First-principles data

Formula & Symmetry & System & expt. & Method & Remark & Result \\
\hline
CrAu2 & Pnma & - & - & DFT-PBEsol & - & volume 16 Å³/atom \\
C10H6I2N2O4 & P-1, #2 & - & - & rVV10 & doubtful & mean electron effective mass 4.07 m_e \\
2H-cuprous aluminate & P63/mmc, #194 & - & - & PBEsol+DMFT & - & largest lasting moment of a d shell in the paramagnet 0.002 μB; largest instantaneous moment of a d shell 0.363 μB \\
Fe2CrCSn & P4/mmm & +2% biaxial strain in the (001) plane & - & MGGAC & - & net magnetic moment 1.2 μB/atom \\
strontium digallide (SrGa2) & P6/mmm, #191 & uniaxial [1-100] strain of +3% & - & DFT-PBEsol & - & density of states within about 0.2 eV of the Fermi level 0.476 states/eV per atom; mean Fermi velocity 5.212 10⁵ m/s; uniaxial stress, positive in tension 3.151 GPa \\
Si2CGe & Cm & +1.5% biaxial strain in the (001) plane, other dimensions held & - & DFT-r2SCAN & - & mean distance to the nearest neighbour 2.079 Å; shortest distance from Si to its first shell of neighbours 1.879 Å; longest distance from Si to its first shell of neighbours 2.337 Å \\
ZrTaAu8 & Cmmm, #65 & - & - & DFT-r2SCAN & - & density of states within about 0.2 eV of the Fermi level 0.465 states/eV per atom \\
Ga3Al2As5 & I-4m2 & +3% uniaxial strain along [100], other dimensions held & Al0.40Ga0.60As (alloy, F-43m): band gap 1.92 eV (film, 296 K, band-edge photoluminescence peak energy, composition by AES) & DFT-HSE06 & doubtful: the k-mesh, or the interpolation on it, may be too coarse & computed smallest direct gap 1.548 eV \\
CrAu3 & P63/mmc, #194 & parallel spins & - & DFT-PBEsol & - & density of states within about 0.4 eV of the Fermi level 0.645 states/eV per atom; spin polarisation near the Fermi level 33.08 %; largest spin moment on one atom 3.589 μB \\
C10H10Br4N2Zn & P21/c, #14 & - & - & r²SCAN+D3(BJ)-ATM & - & formation energy -0.3 eV/atom \\
Au6Sn2Bi3Sb & Amm2 & +0.8% uniaxial strain along [001] & - & DFT-r2SCAN & - & longest distance from Bi to its first shell of neighbours 3.223 Å; mean transverse strain -0.143 % \\
Hg3S2Te & Cc, #9 & P1 configuration & - & DFT-r2SCAN & - & computed band gap 0.0 eV \\
InAl2As3 & Imm2 & - & - & DFT (LDA) & - & computed smallest direct gap 0.872 eV \\
In2GaBAs4 & I-42m, #121 & - & - & DFT-HSE06 & - & computed smallest direct gap 0.660 eV \\
Ag2InBiI6 & R3, #146 & - & - & DFT-PBEsol & - & elastic constant C13 10.44 GPa; elastic constant C33 10.35 GPa; elastic constant C44 4.92 GPa; Poisson's ratio (Hill average) 0.343; longitudinal speed of sound in a polycrystal 1.834 km/s; transverse speed of sound in a polycrystal 0.897 km/s \\
Mg3ZnV2O8 & R-3m, #166 & uniaxial [0001] strain of +2.4% & - & DFT-HSE06 & - & largest spin moment on one atom 1.097 μB \\
Sr2Ir4CuSb3 & P-4m2, #115 & - & - & SevenNet-l3i5 (machine-learned potential) & - & formation energy -0.4 eV/atom \\
W5MoN6 & P3m1, #156 & - & - & MACE-MPA-0 (machine-learned potential) & - & formation energy -0.2 eV/atom \\
Ba5AgZn4 & P4/mmm, #123 & - & - & DFT-r2SCAN & - & volume 34 Å³/atom \\
Ti4CoCu3 & I4mm, #107 & - & - & DFT-PBEsol & - & formation energy -0.1 eV/atom \\
Pb5STe4 & R-3m & +0.75% biaxial strain in the (11-20) plane & - & PET-OMat-S (machine-learned potential) & - & energy relative to the unstrained cell 0.814 meV/atom; mean in-plane stress, positive in tension 0.491 GPa \\
HfZrCo2Pt2Zn2 & P-4m2, #115 & - & - & SevenNet-l3i5 (machine-learned potential) & - & shear modulus (Hill average) 17.14 GPa; Young's modulus (Hill average) 49.59 GPa; elastic constant C11 195.8 GPa; elastic constant C12 116.7 GPa; elastic constant C13 164.7 GPa; elastic constant C33 180.7 GPa \\
Ce2CuRuSi2 & P-4m2, #115 & -0.75% (001) biaxial strain & - & DFT-PBEsol & - & spin polarisation near the Fermi level 37.55 %; largest spin moment on one atom 0.400 μB; energy relative to the unstrained cell 0.677 meV/atom; mean in-plane stress, positive in tension -0.782 GPa \\
YSc4InN6 & P3m1, #156 & - & - & DFT-PBEsol & - & hole mass (harmonic mean over directions) 0.394 m_e; shear modulus (Hill average) 131.9 GPa; Young's modulus (Hill average) 323.9 GPa; elastic constant C11 391.8 GPa; elastic constant C12 108.3 GPa \\